First-principles data

Tc at an interstitial site (Tc_{i}) in diamond cubic Si in Fd-3m (charge -1, spin 1, about Td symmetry, nucleus: Tc with 10 Si at 2.44 to 2.72 Å, part of the defect and with the most spin) was studied in DFT-HSE06 (remark: not checked against measurements; sensitive to the k-mesh), where its quadrupole coupling eQVzz/h of ⁹⁹Tc equals 0.00 MHz.